Computed values

bare Rh(111), surface Rh atom (bonded to 9 Rh, and to Cl and Al of the adsorbate; 0.1 Å above the adsorbate-free surface's top heavy atom) beside reacted AlMe2Cl (split into CH3AlCl (on Rh) and CH3 (on Rh)), coverage 1.01 per nm² by PBEsol ΔSCF on r2SCAN+rVV10 geometries (remark: its lab check passed, but had no case like this; other products may be lower) -> Rh 3d5/2 binding energy (referenced to the Fermi level, calibrated to one measured line) 306.99 eV, Rh 3d5/2 CLS relative to the substrate component -0.23 eV